Calculated properties

With r2SCAN, we obtain for KNb3O8 (Cmcm) a bulk elastic modulus of 68 GPa.
With PBEsol, we obtain for MgZnGe (P4/nmm) a net magnetic moment μ of 0.0 Bohr magnetons per atom.